Computed values

1. solid C8H20Sb2 (SMILES C[CH2][Sb]([CH2]C)[Sb]([CH2]C)[CH2]C), molecular solid, P-1, 2 f.u. per primitive cell: rev-vdW-DF2 (remark: this method missed its lab check on differences between like compounds; melting and decomposition are ignored; the crystal's bond lengths may be wrong, to judge by measurements; this functional's sublimation energies depend on the pseudopotentials) log10 of the vapor pressure in Pa at 25 °C -2.1, log10 of the vapor pressure in Pa at 50 °C -0.6, log10 of the vapor pressure in Pa at 100 °C 1.8, log10 of the vapor pressure in Pa at 150 °C 3.5, T_subl at p_sat = 1 Torr 383 K
2. Ti(C5H5)Cl3 in the solid state, molecular solid, P21/m, 2 f.u. per primitive cell: PBE0-D4//rev-vdW-DF2 (remark: the same calculation in rev-vdW-DF2 missed its lab check on differences between like compounds; melting and decomposition are ignored; this method overstates metal-organics' vapor pressures, on average over tenfold; a very soft mode may overstate the entropy and pressure) log10 of the vapor pressure in Pa at 25 °C 0.6, log10 of the vapor pressure in Pa at 50 °C 1.7, log10 of the vapor pressure in Pa at 100 °C 3.3, log10 of the vapor pressure in Pa at 150 °C 4.6, T_subl at p_sat = 1 Torr 335 K
3. solid Cu(C7H10)(C5F7O2) (C7H10 has SMILES C=C(C)C#CCC, C5F7O2 has SMILES O=C(C(F)=C([O-])C(F)(F)F)C(F)(F)F), molecular crystal, space group P21/c, 4 formula units per primitive cell: r2SCAN+rVV10//rev-vdW-DF2 (remark: the same calculation in rev-vdW-DF2 missed its lab check on differences between like compounds; melting and decomposition are ignored) log10 of the vapor pressure in Pa at 25 °C -3.5, log10 of the vapor pressure in Pa at 75 °C -0.4, log10 of the vapor pressure in Pa at 125 °C 1.9, T_subl at p_sat = 1 Torr 404 K
4. solid Zr(C5H4SiMe3)(C7H7) (C5H4SiMe3 has SMILES C[Si](C)(C)c1cc[cH-]c1, C7H7 has SMILES C1=CC=C[CH-]C=C1), molecular solid, P21/c, 4 f.u. per primitive cell: r2SCAN-D4//rev-vdW-DF2 (remark: the same calculation in rev-vdW-DF2 missed its lab check on differences between like compounds; melting and decomposition are ignored; this method overstates metal-organics' vapor pressures, on average over tenfold) log10 of the vapor pressure in Pa at 25 °C -0.3, log10 of the vapor pressure in Pa at 75 °C 2.1, log10 of the vapor pressure in Pa at 125 °C 4.0, log10 of the vapor pressure in Pa at 175 °C 5.4, T_subl at p_sat = 1 Torr 348 K
5. solid W(dmamp)2(NtBu)2, molecular solid, P-1, 2 f.u. per primitive cell: PBE0-D4//rev-vdW-DF2 (remark: the same calculation in rev-vdW-DF2 missed its lab check on differences between like compounds; melting and decomposition are ignored; this method overstates metal-organics' vapor pressures, on average over tenfold) log10 of the vapor pressure in Pa at 25 °C 0.1, log10 of the vapor pressure in Pa at 100 °C 3.7, log10 of the vapor pressure in Pa at 150 °C 5.4, log10 of the vapor pressure in Pa at 200 °C 6.7, T_subl at p_sat = 1 Torr 336 K
6. solid C4H9F3Ge (SMILES [CH3][Ge]([CH3])([CH3])[C](F)(F)F), hypothetical molecular crystal isostructural with its silicon counterpart, space group P21/m, 2 formula units per primitive cell: r2SCAN-D4//rev-vdW-DF2 (remark: the same calculation in rev-vdW-DF2 missed its lab check on differences between like compounds; melting and decomposition are ignored) log10 of the vapor pressure in Pa at -100 °C -0.2, log10 of the vapor pressure in Pa at -50 °C 3.0, log10 of the vapor pressure in Pa at 0 °C 5.0, log10 of the vapor pressure in Pa at 25 °C 5.8, T_subl at p_sat = 1 Torr 207 K
7. solid Cu(thd)2, molecular solid, P21/c, 2 f.u. per primitive cell: r2SCAN-D4//rev-vdW-DF2 (remark: the same calculation in rev-vdW-DF2 missed its lab check on differences between like compounds; melting and decomposition are ignored; this method overstates metal-organics' vapor pressures, on average over tenfold; a very soft mode may overstate the entropy and pressure) log10 of the vapor pressure in Pa at 25 °C -3.7, log10 of the vapor pressure in Pa at 125 °C 2.1, log10 of the vapor pressure in Pa at 175 °C 4.0, log10 of the vapor pressure in Pa at 225 °C 5.5, T_subl at p_sat = 1 Torr 399 K
8. solid Ga2(mmp)2(Me)4, hypothetical molecular crystal isostructural with its indium counterpart, space group P21/c, 2 formula units per primitive cell: r2SCAN+rVV10//rev-vdW-DF2 (remark: the same calculation in rev-vdW-DF2 missed its lab check on differences between like compounds; melting and decomposition are ignored) log10 of the vapor pressure in Pa at 25 °C -3.3, log10 of the vapor pressure in Pa at 50 °C -1.6, log10 of the vapor pressure in Pa at 100 °C 0.9, log10 of the vapor pressure in Pa at 150 °C 2.9, T_subl at p_sat = 1 Torr 402 K
9. Mn(CO)5I in the solid state, molecular crystal, space group Cmcm, 2 formula units per primitive cell: rev-vdW-DF2 (remark: this method missed its lab check on differences between like compounds; melting and decomposition are ignored; this method overstates metal-organics' vapor pressures, on average over tenfold; this functional's sublimation energies depend on the pseudopotentials) log10 of the vapor pressure in Pa at -50 °C -0.4, log10 of the vapor pressure in Pa at 0 °C 2.5, log10 of the vapor pressure in Pa at 25 °C 3.6, log10 of the vapor pressure in Pa at 50 °C 4.5, T_subl at p_sat = 1 Torr 265 K
10. solid Hf(C8H13O3)2(OiPr)2 (C8H13O3 has SMILES CC([O-])=CC(=O)OC(C)(C)C), molecular solid, C2/c, 2 f.u. per primitive cell: PBE0-D4//rev-vdW-DF2 (remark: the same calculation in rev-vdW-DF2 missed its lab check on differences between like compounds; melting and decomposition are ignored; this method overstates metal-organics' vapor pressures, on average over tenfold; a very soft mode may overstate the entropy and pressure) log10 of the vapor pressure in Pa at 25 °C -0.6, log10 of the vapor pressure in Pa at 100 °C 3.4, log10 of the vapor pressure in Pa at 150 °C 5.3, log10 of the vapor pressure in Pa at 200 °C 6.8, T_subl at p_sat = 1 Torr 345 K
11. solid In(C5H10NOS)3 (C5H10NOS has SMILES CCN(CC)C(=O)[S-]), molecular crystal, space group P-1, 2 formula units per primitive cell: PBE0-D4//rev-vdW-DF2 (remark: the same calculation in rev-vdW-DF2 missed its lab check on differences between like compounds; melting and decomposition are ignored; this method overstates metal-organics' vapor pressures, on average over tenfold; a very soft mode may overstate the entropy and pressure) log10 of the vapor pressure in Pa at 25 °C -7.3, log10 of the vapor pressure in Pa at 175 °C 2.3, log10 of the vapor pressure in Pa at 225 °C 4.2, log10 of the vapor pressure in Pa at 275 °C 5.7, T_subl at p_sat = 1 Torr 444 K
12. crystalline Cu4(C3H9O3P)4(O2CCF3)4 (C3H9O3P SMILES: COP(OC)OC), molecular solid with P-1 symmetry, 2-formula-unit primitive cell, idealized ordered version of a disordered crystal: r2SCAN+rVV10//rev-vdW-DF2 (remark: the same calculation in rev-vdW-DF2 missed its lab check on differences between like compounds; melting and decomposition are ignored; a very soft mode may overstate the entropy and pressure) log10 of the vapor pressure in Pa at 25 °C -10.7, log10 of the vapor pressure in Pa at 125 °C -3.4, log10 of the vapor pressure in Pa at 175 °C -1.0, log10 of the vapor pressure in Pa at 225 °C 0.9, T_subl at p_sat = 1 Torr 537 K
13. solid Cu2(iPr-guan)2, crystal of discrete molecules, C2221, 2 f.u. per primitive cell: r2SCAN+rVV10//rev-vdW-DF2 (remark: the same calculation in rev-vdW-DF2 missed its lab check on differences between like compounds; melting and decomposition are ignored) log10 of the vapor pressure in Pa at 25 °C -5.7, log10 of the vapor pressure in Pa at 100 °C -1.1, log10 of the vapor pressure in Pa at 150 °C 1.1, log10 of the vapor pressure in Pa at 200 °C 2.8, T_subl at p_sat = 1 Torr 452 K
14. solid Si6Cl12 (SMILES Cl[Si]1(Cl)[Si](Cl)(Cl)[Si](Cl)(Cl)[Si](Cl)(Cl)[Si](Cl)(Cl)[Si]1(Cl)Cl), molecular solid, C2/c, 2 f.u. per primitive cell: PBE0-D4//rev-vdW-DF2 (remark: the same calculation in rev-vdW-DF2 missed its lab check on differences between like compounds; melting and decomposition are ignored) log10 of the vapor pressure in Pa at 25 °C -2.9, log10 of the vapor pressure in Pa at 75 °C -0.2, log10 of the vapor pressure in Pa at 125 °C 1.8, log10 of the vapor pressure in Pa at 175 °C 3.3, T_subl at p_sat = 1 Torr 409 K
15. solid Zr(C7H7)(C5H4Me) (C7H7 has SMILES C1=CC=C[CH-]C=C1), molecular solid, P21/c, 4 f.u. per primitive cell: r2SCAN+rVV10//rev-vdW-DF2 (remark: the same calculation in rev-vdW-DF2 missed its lab check on differences between like compounds; melting and decomposition are ignored; a very soft mode may overstate the entropy and pressure) log10 of the vapor pressure in Pa at 25 °C -2.7, log10 of the vapor pressure in Pa at 75 °C -0.1, log10 of the vapor pressure in Pa at 125 °C 1.9, log10 of the vapor pressure in Pa at 175 °C 3.4, T_subl at p_sat = 1 Torr 404 K
16. solid Ta2Cl10, molecular crystal, space group C2/m, 3 formula units per primitive cell: r2SCAN+rVV10//rev-vdW-DF2 (remark: the same calculation in rev-vdW-DF2 missed its lab check on differences between like compounds; melting and decomposition are ignored) log10 of the vapor pressure in Pa at 25 °C -0.1, log10 of the vapor pressure in Pa at 75 °C 2.1, log10 of the vapor pressure in Pa at 125 °C 3.7, T_subl at p_sat = 1 Torr 350 K
17. solid Sn2(OiPr)2Cl2, molecular solid, P21/c, 2 f.u. per primitive cell: r2SCAN-D4//rev-vdW-DF2 (remark: the same calculation in rev-vdW-DF2 missed its lab check on differences between like compounds; melting and decomposition are ignored; this method overstates metal-organics' vapor pressures, on average over tenfold; the molecule's bonding changes as it leaves the crystal) log10 of the vapor pressure in Pa at 25 °C -2.9, log10 of the vapor pressure in Pa at 125 °C 2.4, log10 of the vapor pressure in Pa at 175 °C 4.1, log10 of the vapor pressure in Pa at 225 °C 5.5, T_subl at p_sat = 1 Torr 392 K
18. Be(BH4)2 in the solid state, 1D chain structure, I41cd, 8 f.u. per primitive cell: r2SCAN-D4//rev-vdW-DF2 (remark: the same calculation in rev-vdW-DF2 missed its lab check on differences between like compounds; melting and decomposition are ignored) log10 of the vapor pressure in Pa at -25 °C 0.4, log10 of the vapor pressure in Pa at 25 °C 2.9, log10 of the vapor pressure in Pa at 75 °C 4.6, T_subl at p_sat = 1 Torr 281 K
19. solid C8H12Si (SMILES C=C[Si](C=C)(C=C)C=C), molecular crystal of Pbca symmetry, primitive cell containing 8 formula units: PBE0-D4//rev-vdW-DF2 (remark: the same calculation in rev-vdW-DF2 missed its lab check on differences between like compounds; melting and decomposition are ignored) log10 of the vapor pressure in Pa at -75 °C -0.4, log10 of the vapor pressure in Pa at -25 °C 2.9, log10 of the vapor pressure in Pa at 25 °C 5.1, T_subl at p_sat = 1 Torr 234 K
20. solid Ga(dmap)2Cl, molecular solid, P-1, 2 f.u. per primitive cell: r2SCAN-D4//rev-vdW-DF2 (remark: the same calculation in rev-vdW-DF2 missed its lab check on differences between like compounds; melting and decomposition are ignored; this method overstates metal-organics' vapor pressures, on average over tenfold) log10 of the vapor pressure in Pa at 25 °C -1.3, log10 of the vapor pressure in Pa at 75 °C 1.3, log10 of the vapor pressure in Pa at 125 °C 3.2, log10 of the vapor pressure in Pa at 175 °C 4.6, T_subl at p_sat = 1 Torr 369 K
21. solid Sn(OCH2tBu)2, molecules joined by long bonds, space group P1, 2 formula units per primitive cell: PBE0-D4//rev-vdW-DF2 (remark: the same calculation in rev-vdW-DF2 missed its lab check on differences between like compounds; melting and decomposition are ignored; this method overstates metal-organics' vapor pressures, on average over tenfold; the molecule's bonding changes as it leaves the crystal) log10 of the vapor pressure in Pa at 25 °C -10.1, log10 of the vapor pressure in Pa at 225 °C 1.3, log10 of the vapor pressure in Pa at 275 °C 2.8, log10 of the vapor pressure in Pa at 325 °C 4.0, T_subl at p_sat = 1 Torr 525 K
22. solid Al2(dmae)2Cl4, molecular crystal, space group P21/c, 2 formula units per primitive cell, hypothetical packing copied from the Ga analogue: r2SCAN+rVV10//rev-vdW-DF2 (remark: the same calculation in rev-vdW-DF2 missed its lab check on differences between like compounds; melting and decomposition are ignored) log10 of the vapor pressure in Pa at 25 °C -9.8, log10 of the vapor pressure in Pa at 225 °C 0.5, log10 of the vapor pressure in Pa at 275 °C 1.9, log10 of the vapor pressure in Pa at 325 °C 3.0, T_subl at p_sat = 1 Torr 559 K
23. crystalline Co(acac)3, molecular solid, P21/c, 4 f.u. per primitive cell: r2SCAN-D4//rev-vdW-DF2 (remark: the same calculation in rev-vdW-DF2 missed its lab check on differences between like compounds; melting and decomposition are ignored; this method overstates metal-organics' vapor pressures, on average over tenfold) log10 of the vapor pressure in Pa at 25 °C -3.3, log10 of the vapor pressure in Pa at 100 °C 1.2, log10 of the vapor pressure in Pa at 150 °C 3.3, log10 of the vapor pressure in Pa at 200 °C 4.9, T_subl at p_sat = 1 Torr 393 K
24. solid Ga(C9H11F6N2O)(Me)2 (C9H11F6N2O has SMILES CN(C)CCN=C(C=C([O-])C(F)(F)F)C(F)(F)F), molecular crystal, P21/c, Z = 4 per primitive cell, hypothetical packing taken from the In analogue, ordered model of a disordered structure: rev-vdW-DF2 (remark: this method missed its lab check on differences between like compounds; melting and decomposition are ignored; this method overstates metal-organics' vapor pressures, on average over tenfold; this functional's sublimation energies depend on the pseudopotentials) log10 of the vapor pressure in Pa at 25 °C -0.5, log10 of the vapor pressure in Pa at 75 °C 2.0, log10 of the vapor pressure in Pa at 125 °C 3.9, T_subl at p_sat = 1 Torr 351 K
25. solid In(Me)3, molecular crystal, space group R3: r2SCAN-D4//rev-vdW-DF2 (remark: the same calculation in rev-vdW-DF2 missed its lab check on differences between like compounds; melting and decomposition are ignored; this method overstates metal-organics' vapor pressures, on average over tenfold; a very soft mode may overstate the entropy and pressure) log10 of the vapor pressure in Pa at -75 °C -3.0, log10 of the vapor pressure in Pa at -25 °C 0.6, log10 of the vapor pressure in Pa at 25 °C 2.9, T_subl at p_sat = 1 Torr 280 K
26. solid V(NMe2)4, molecular crystal, space group P-1, 4 formula units per primitive cell: rev-vdW-DF2 (remark: this method missed its lab check on differences between like compounds; melting and decomposition are ignored; this method overstates metal-organics' vapor pressures, on average over tenfold; this functional's sublimation energies depend on the pseudopotentials) log10 of the vapor pressure in Pa at 0 °C 0.1, log10 of the vapor pressure in Pa at 25 °C 1.5, log10 of the vapor pressure in Pa at 50 °C 2.6, log10 of the vapor pressure in Pa at 100 °C 4.4, T_subl at p_sat = 1 Torr 312 K
27. solid In2(OtBu)6, molecular crystal, space group P-1, 1 formula unit per primitive cell, an ordered model of a disordered crystal: r2SCAN+rVV10//rev-vdW-DF2 (remark: the same calculation in rev-vdW-DF2 missed its lab check on differences between like compounds; melting and decomposition are ignored; a very soft mode may overstate the entropy and pressure) log10 of the vapor pressure in Pa at 25 °C -6.5, log10 of the vapor pressure in Pa at 125 °C 0.0, log10 of the vapor pressure in Pa at 175 °C 2.1, log10 of the vapor pressure in Pa at 225 °C 3.8, T_subl at p_sat = 1 Torr 449 K
28. solid Al(C17H32N3)(Me)2 (C17H32N3 has SMILES CCN(CC)C(=NC1CCCCC1)[N-]C1CCCCC1), molecular solid, C2/c, 2 f.u. per primitive cell: rev-vdW-DF2 (remark: this method missed its lab check on differences between like compounds; melting and decomposition are ignored; this method overstates metal-organics' vapor pressures, on average over tenfold; this functional's sublimation energies depend on the pseudopotentials) log10 of the vapor pressure in Pa at 25 °C -6.6, log10 of the vapor pressure in Pa at 150 °C 0.6, log10 of the vapor pressure in Pa at 200 °C 2.3, log10 of the vapor pressure in Pa at 250 °C 3.8, T_subl at p_sat = 1 Torr 467 K
29. Nb4Cl16F4 in the solid state, 1 formula unit per primitive cell of the P-1 molecular crystal: r2SCAN-D4//rev-vdW-DF2 (remark: the same calculation in rev-vdW-DF2 missed its lab check on differences between like compounds; melting and decomposition are ignored) log10 of the vapor pressure in Pa at 25 °C 0.6, log10 of the vapor pressure in Pa at 75 °C 2.7, log10 of the vapor pressure in Pa at 125 °C 4.2, T_subl at p_sat = 1 Torr 333 K
30. solid Cu(hfac)2, 1 formula unit per primitive cell of the P-1 molecular crystal: PBE0-D4//rev-vdW-DF2 (remark: the same calculation in rev-vdW-DF2 missed its lab check on differences between like compounds; melting and decomposition are ignored; this method overstates metal-organics' vapor pressures, on average over tenfold; a very soft mode may overstate the entropy and pressure) log10 of the vapor pressure in Pa at 0 °C 0.3, log10 of the vapor pressure in Pa at 25 °C 1.9, log10 of the vapor pressure in Pa at 50 °C 3.2, log10 of the vapor pressure in Pa at 100 °C 5.3, T_subl at p_sat = 1 Torr 303 K
31. solid Al(iPr-guan)3, hypothetical molecular crystal isostructural with its indium counterpart, space group P-1, 2 formula units per primitive cell: r2SCAN-D4//rev-vdW-DF2 (remark: the same calculation in rev-vdW-DF2 missed its lab check on differences between like compounds; melting and decomposition are ignored; this method overstates metal-organics' vapor pressures, on average over tenfold) log10 of the vapor pressure in Pa at 25 °C -5.0, log10 of the vapor pressure in Pa at 200 °C 3.2, log10 of the vapor pressure in Pa at 250 °C 4.5, log10 of the vapor pressure in Pa at 300 °C 5.5, T_subl at p_sat = 1 Torr 440 K
32. solid C6H18Ge2S (SMILES [CH3][Ge]([CH3])([CH3])[S][Ge]([CH3])([CH3])[CH3]), hypothetical molecular crystal isostructural with its silicon counterpart, space group C2/c, 2 formula units per primitive cell: rev-vdW-DF2 (remark: this method missed its lab check on differences between like compounds; melting and decomposition are ignored; this functional's sublimation energies depend on the pseudopotentials) log10 of the vapor pressure in Pa at -25 °C -0.3, log10 of the vapor pressure in Pa at 25 °C 2.4, log10 of the vapor pressure in Pa at 75 °C 4.3, T_subl at p_sat = 1 Torr 293 K